Simulation summary

GaIrSc(10-10) surface (space group P-62m), 6.1 Å slab by HSE06 -> density of states within about 0.2 eV of the Fermi level 0.468 states/eV per atom
TiTa₄C₅(010) surface (space group Immm), 8.8 Å slab by N12 -> density of states within about 0.2 eV of the Fermi level 0.322 states/eV per atom